{"formula": "monoclinic K2 Nb1 O6 Ta1", "sg": "Pm, #6", "xc": "DFT (PBEsol)", "volume [Å³/atom]": 12.7}
{"formula": "trigonal Bi5 Sb1 Te6", "sg": "P3m1, #156", "xc": "PBE+D3(BJ)", "volume [Å³/atom]": 33.2}
{"formula": "Ti2Nb2CoRu3", "sg": "Fmmm", "xc": "DFT (PBEsol)", "remark": "doubtful", "density of states within about 0.2 eV of the Fermi level [states/eV per atom]": 1.131}
{"formula": "monoclinic As1 Ga4 P3", "sg": "Pm, #6", "xc": "DFT-LDA", "calculated smallest direct gap [eV]": 0.957}